When Al-site K in aluminum nitride AlN (charge +1, spin 3/2, about C3v symmetry, nucleus: Al with 4 N at 1.88 to 1.90 Å, 3.25 Å from the atom with the most spin, mean of 3 alike) is calculated with HSE06 hybrid DFT (remark: a state with opposed spins is lower; the ground state is unsure; the isotropic part lacks core polarization), the principal ²⁷Al hyperfine coupling of smallest magnitude is 0.11 MHz, the intermediate-magnitude principal value of the ²⁷Al hyperfine tensor is 0.18 MHz and the principal ²⁷Al hyperfine coupling of largest magnitude is 0.94 MHz.
When Ti-site Mo in rutile (TiO₂) (charge -1, spin 3/2, about D2h symmetry, nucleus: Ti with 6 O at 1.92 to 2.00 Å, 3.56 Å from the atom with the most spin, mean of 4 alike) is calculated with PBEsol on HSE06 geometries, the Voronoi spin population of the atom is 0.067 electrons.
We ran PBEsol ΔSCF on r2SCAN+rVV10 geometries on a surface Hf atom (bonded to 6 O, and to F of the adsorbate; 1.6 Å below the adsorbate-free surface's top heavy atom; one of 3 alike) beside the adsorbed product of the step WF5* → WF4* + F* (earlier: WF6 dissociates at its bond to F) on bare m-HfO₂(1̄11) surface (coverage 0.76 per nm²) (remark: its lab check passed, but had no case like this; the product may have lower forms; less sure for a transition metal in a compound) and found that its EB(Hf 4f7/2) − EB(substrate Hf 4f7/2) is 0.22 eV.
When Zr-site Ge complexed with Zr-site Sc in monoclinic ZrO₂ (space group P2₁/c, monoclinic) (charge 0, spin 1/2, about C1 symmetry, nucleus: Sc with 6 O at 2.05 to 2.28 Å, part of the defect, 2.85 Å from the atom with the most spin) is calculated with DD-PBE0 on HSE06 geometries (remark: not checked against measurements; a lower, rearranged state exists), the scandium-45 quadrupole coupling constant (QCC) is -31.2 MHz.
We ran r2SCAN+rVV10 on rev-vdW-DF2 geometries on an ordered monolayer of the aminosilane C16H34F3NSi (O-H* + R-SiMe2(NMe2) → O-SiMe2R* + HNMe2, R = 12,12,12-trifluorododecyl) on (0001) face of 4H-SiC fully covered with OH, one on each surface Si atom (remark: this kind of calculation missed its lab check; on the hexagonally stacked one of this polytype's two terraces; at one density or more, the reference surface relaxed to a lower form) and found that its optimal packing density among 2.04, 2.44 and 3.05 (lowest energy per molecule) is 2.04 molecules/nm².
We ran r2SCAN+rVV10 on a freestanding (101̄0)-oriented film of wurtzite ZnO (P63mc, 6 cation layers thick) (2×1 cell, bare, doped with 1 In for Zn and 1 N for O per 34 Å² cell, dopants in the middle layers) (remark: not checked against measurements) and found that its site-averaged indium effective coordination number is 4.0, its average In–ligand distance in the first coordination shell is 2.090 Å, its average net Bader charge per In atom is 1.72 e, its mean cation coordination number of N is 4, its average N–ligand distance in the first coordination shell is 1.970 Å and its average net Bader charge per N atom is -1.50 e.
We ran harmonic transition-state theory on rev-vdW-DF2 on CH₃CH(CH₃)OH* → CH₃CH(CH₂)OH* + H* on Ir(111) precovered with 7.8 CO/nm² (1.03 nm² cell) (remark: this method missed its lab check on clean surfaces' barriers; the layer rearranges into a higher form than its reference, and a lower one may exist; may be too fast, as any rise to the separated fragments isn't counted) and found that its lg(k_fwd/s⁻¹) at 200 °C is 2.4, its lg(k_fwd/s⁻¹) at 300 °C is 4.1, its lg(k_fwd/s⁻¹) at 400 °C is 5.3 and its log10 of the reactive uptake coefficient at 300 °C, excluding site blocking by the layer is -9.6.
When the etch step CF3I(g) → CF3 (on 1 Al and 1 O) + I (on 2 Al) (CF3I breaking its C-I bond) on bare (11̄02) surface of α-Al₂O₃ (1.22 nm² cell) is calculated with HSE06-D3(BJ)//r2SCAN+rVV10, the theoretical HOMO–LUMO gap of the thin slab before the step, including surface states is 5.75 eV, the slab valence band maximum (VBM) including surface states, relative to vacuum, before reaction is -7.39 eV, the energy of the lowest unoccupied state of the initial slab, referenced to vacuum is -1.64 eV, the theoretical Eg of the thin slab at the TS, surface states included is 2.75 eV and the theoretical HOMO–LUMO gap of the thin slab with the reaction products adsorbed, including surface states is 4.33 eV.
We ran ωB97M-V//r2SCAN+rVV10 on the ligand transfer F* + Sn(acac)2 → acac* + SnF(acac), which hands acac to a top Al atom (originally bonded to 5 F) on AlF₃ (amorphous) (1.39 nm² cell) (remark: not checked against measurements; one site of one small amorphous model) and found that its pre-reaction adsorption energy, negative for a bound state is -2.36 eV, its energy of the separated products relative to the separated reactants is -0.64 eV, its reaction energy before product desorption, relative to the separated reactants is -1.38 eV and its product desorption energy is 0.73 eV.
When a shorted capacitor of wurtzite Zn0.67Mg0.33O (0001) between W(110) electrodes (8 cation planes thick, ordered alloy with zigzag chains of the rarer cation, bcc W strained to fit the film, single domain, at the interface that the polarization points toward) is calculated with r2SCAN+rVV10 (remark: not checked against measurements; the electrode is strained by up to 5.7%; an interface reacted; the film reconstructed here), the interfacial separation (outermost film cations to first electrode plane) is 2.56 Å, the out-of-plane buckling of the electrode's atomic layer adjacent to the film is 0.15 Å, the σ_Bader (electrode half next to the interface) is 0.24 e/nm², the average atoms-in-molecules (AIM) charge q(O) of the film's outermost oxygen is -1.39 e and the z(outermost O) − z(outermost cations) in the film (z pointing outward) is 1.31 Å.
When the second intermediate in the aqueous cleavage of the Si-O bond of Si(OSiH3)F2-OSiH3 (a cluster model of SiO2) by acid hydrolysis with H3O⁺ (6 further explicit waters, etchant at 1 mol/L, associative path; at this point: adduct) is calculated with ωB97M-V/SMD//B3LYP-D4, the WBI(Si–O_leaving) is 0.70, the IAO partial charge of the central Si is 1.94 e and the partial charge on the leaving oxygen from intrinsic atomic orbital analysis is -1.02 e.
When a substitutional Bi dopant in cubic diamond (C) (neutral, 1 unpaired electron) is calculated with HSE06 (partly with r2SCAN force constants) + T-matrix and Boltzmann transport (remark: the same calculation in r2SCAN missed its lab check; leaves out scattering by the defect's spin or reorientation; rough, as it's largely extrapolated to long waves; from a small supercell, whose images affect the defect strongly), the lattice thermal conductivity κL (300 K, 1e21 defects/cm³) is 68.4 W/mK.
When gaseous Ni(EtCp)(OH) (name: (ethylcyclopentadienyl)(hydroxo)nickel) is calculated with G0W0@ωB97X-D3(BJ)//ωB97X-D3(BJ) (remark: not checked against measurements), the EB of occupied level 13 (numbered from the HOMO, degenerate levels grouped) is 12.4 eV, the EB of occupied level 14 (numbered from the HOMO, degenerate levels grouped) is 12.4 eV, the EB of occupied level 15 (numbered from the HOMO, degenerate levels grouped) is 12.7 eV, the EB of occupied level 16 (numbered from the HOMO, degenerate levels grouped) is 12.9 eV, the EB of occupied level 17 (numbered from the HOMO, degenerate levels grouped) is 13.0 eV and the EB of occupied level 18 (numbered from the HOMO, degenerate levels grouped) is 13.2 eV.
When gaseous Al(CH3)Br2 (10 Pa in 100 Pa of N2) is calculated with unimolecular rate theory on ωB97M-V//PBE0-D3(BJ) (remark: this method missed its lab check on main-group rates), the log10 of an upper bound on the total one-step unimolecular decomposition rate in s⁻¹ at 100 °C is -31.4.
We ran HSE06 hybrid DFT on Ga-site Be complexed with O-site F in β-Ga₂O₃ (charge +1, spin 1/2, on the Ga site with 4 O at a mean 1.84 Å and the O site with 3 Ga at a mean 1.91 Å, about C1 symmetry, nucleus: O with 3 Ga at 1.87 to 1.99 Å, 2.43 Å from the atom with the most spin) and found that its ¹⁷O isotropic hyperfine coupling constant is -46.2 MHz, its ¹⁷O anisotropic HFCC A_aniso (A∥ = A_iso + 2A_aniso) is -35.0 MHz, its oxygen-17 quadrupole coupling constant (QCC) is 1.75 MHz, its quadrupole asymmetry parameter is 0.04, its Voronoi spin population of the atom is 0.205 electrons and its s-orbital spin population in the atom's PAW sphere is 0.007 electrons.
When a Zn atom (neighbours O at 1.88, 1.93, 2.04 and 2.09 Å; nearest metal Zn at 2.81 Å) in amorphous In-Zn oxide (In:Zn = 1:5) (defect-free, quenched sample 5) is calculated with LAK ΔSCF on r2SCAN geometries (remark: not checked against measurements; a learned potential made the glass), the Zn 2p XPS binding energy shift vs. the mean over Zn atoms in the defect-free film is 0.24 eV.
We ran r2SCAN meta-GGA on Hf migration by the vacancy mechanism in V2AlC (space group P63/mmc) (on Al's site, paired with a vacancy of Al) (remark: this method missed its lab check; diffusion in real samples may be far faster) and found that its activation energy of diffusion with equilibrium vacancies, referenced to bulk Al is 3.97 eV.
When the gallium antimonide GaSb (space group F4̄3m, cubic) (under a constant hydrostatic pressure of 8 GPa, in tension along [111], other stresses relaxed, stress and strain counted from the hydrostatic state) is calculated with HSE06 on r2SCAN geometries (remark: not checked against measurements; a rough estimate, from a coarse k-mesh), the ideal tensile strength estimated at the r2SCAN peak strain is 18.6 GPa.
When CH₃OH/Ru(0001) precovered with cod at a density of 1.3 nm⁻² (1.59 nm² cell, cod: 1,5-cyclooctadiene) is calculated with rev-vdW-DF2 (remark: this method missed its lab check on clean surfaces), the surface binding energy of the adsorbate, Eb (negative if bound) is -0.61 eV.
When interstitial H (charge +1; 1.0 Å into the amorphous In2O3 from the interface; nearest its centre are H at 0.0 Å, O at 1.0 Å and O at 1.6 Å) in a stack of amorphous HfO₂ on an amorphous In₂O₃ substrate is calculated with PBEsol on HSE06 geometries (remark: atoms' shifts narrowly missed their lab check; one small model of the interface), the initial-state contribution to the defect-induced In 3d binding-energy shift of an atom 2.8 Å from the defect's center is 0.11 eV, the initial-state contribution to the defect-induced Hf 4f binding-energy shift of an atom 3.0 Å from the defect's center is 0.31 eV, the defect-induced initial-state O 1s binding-energy shift for one atom 3.1 Å from the defect center (lower-valued of 2 site types at that distance) is 0.13 eV, the defect-induced ΔEB(O 1s) (initial state, one atom 3.1 Å from the defect center, higher of 2 distinct values there) is 0.31 eV, the initial-state contribution to the defect-induced O 1s binding-energy shift of an atom 3.2 Å from the defect's center is 0.32 eV and the initial-state O 1s core-level shift (CLS) in binding energy due to the defect for a single atom at 3.3 Å from its centre (3rd highest in value of 3 inequivalent sites there) is 0.12 eV.
We ran G0W0@ωB97X-D3(BJ)//ωB97X-D3(BJ) on gaseous GeCl3(dmp) (name: trichloro(3-dimethylaminopropyl)germane) and found that its EB of occupied level 13 (numbered from the HOMO, degenerate levels grouped) is 15.9 eV, its EB of occupied level 14 (numbered from the HOMO, degenerate levels grouped) is 16.8 eV, its EB of occupied level 15 (numbered from the HOMO, degenerate levels grouped) is 16.9 eV, its EB of occupied level 16 (numbered from the HOMO, degenerate levels grouped) is 17.4 eV and its EB of occupied level 17 (numbered from the HOMO, degenerate levels grouped) is 19.5 eV.
We ran rev-vdW-DF2 on CH₃CCHC(CH₃)O on the Co/Si-terminated (110) surface of CoSi₂ and found that its Bader charge on the adsorbate (net) is -1.45 e, its adsorption-induced work function change at a coverage of one adsorbate per 1.21 nm² is -0.75 eV and its highest harmonic vibrational frequency of the adsorbate is 3050 cm^-1.
When the band of the antisymmetric deformation of CH3 bonded to three Mo (the higher in wavenumber of 2 such; one mode per cell) at the reacting site after the step Pt(MeCp)Me3 → Pt(MeCp)Me2* + Me* on uncovered (110) face of molybdenum (1.1 nm² cell) is calculated with DFT (PBEsol) (remark: such values missed their lab check in r2SCAN+rVV10; other bonds also changed, which the equation doesn't show; the product may have lower forms), the harmonic frequency is 1302 cm^-1.
We ran HSE06 hybrid DFT on Mg on Se's site in free-standing monolayer 2H-WSe2 (remark: not checked against measurements) and found that its ΔHf of the neutral defect vs. hcp Mg and solid Se is 3.20 eV.
When C on Se's site in MgZn3Se4 (space group P-43m) (an ordered alloy) is calculated with r2SCAN with HSE06 band edges (remark: the host's gap may be too narrow), the transition level ε(1+/0) measured from the VBM is 0.43 eV, the transition level ε(1+/0) measured down from the CBM is 2.21 eV, the transition level ε(0/1-) measured from the VBM is 0.69 eV, the transition level ε(0/1-) measured down from the CBM is 1.95 eV, the transition level ε(1-/2-) measured from the VBM is 1.95 eV and the transition level ε(1-/2-) measured down from the CBM is 0.69 eV.
We ran RPBE//rev-vdW-DF2 on the step Co(CH₃CH(CH₃)NC(CH₃)NC(CH₃)CH₃)* → Co* + CH₃CH(CH₃)NC(CH₃)NC(CH₃)CH₃* on the (100) face of CoSi, Co/Si-terminated (remark: the path may rise further; only an estimate, as no saddle converged) and found that its activation energy from the adsorbed reactant is 1.01 eV.
We ran DD-PBE0 on r2SCAN+rVV10 geometries on anatase-phase TiO₂ in which 1 Be and 2 Sb replace Ti atoms in a cell of 16 formula units (lowest arrangement found, stress-free, space group P1) (remark: not checked against measurements) and found that its theoretical band gap is 3.91 eV.
When the transition state for protolytic cleavage in the gas-phase reaction of VOCl₃ and (CH₃)₃CNH₂ to form VO((CH₃)₃CNH)Cl₂ plus HCl (singlet path) is calculated with ωB97X-D3(BJ), the length of the forming H–Cl bond is 1.50 Å and the Mayer bond order of the forming H-Cl bond is 0.61.
We ran DFT (PBEsol) on randomly placed Cu atoms on Rh sites in Rh (space group Fm3̄m, cubic) (2.9 per 100 lattice sites) and found that its RMS atomic displacement from lattice sites is 0.01 Å and its maximum principal strain across cells, referenced to the volume-matched perfect crystal, with an uncertainty of up to 2 percentage points is 0.1 %.
When a Zn atom (bonded to 4 O at 1.90 to 2.01 Å) in amorphous oxide with a metal composition of In:Ga:Zn = 5:1:3 (defect-free, quenched sample 5) is calculated with LAK on r2SCAN geometries (remark: such values missed their lab check; a learned potential made the glass), the C_Q(⁶⁷Zn) is -16.5 MHz.
We ran HSE06 (relaxed in HSE06) on an O vacancy in amorphous In-Sn oxide (In:Sn = 1:1) (remark: a learned potential made the glass; not checked against measurements; the RPA puts such levels lower in energy; some of its traps are shallow in r2SCAN, and may ionise in a larger cell) and found that its transition energy E(+2/0), standard deviation over sites is 0.37 eV, its standard deviation of the (+2/0) charge transition level over sites, after any downhill hop in each charge state is 0.23 eV and its standard deviation over sites of the +2/0 transition level, both charges at one site is 0.26 eV.
We ran r2SCAN meta-GGA on O-site N in cubic Y₂O₃ (net spin 2 μB at charge +3 and 1 μB at charge +2) (remark: it has rearranged away from the named sites; one charge is never the lowest (negative U); such energies were too low in their lab check) and found that its vertical emission energy for radiative electron capture at charge state +3 is 3.04 eV.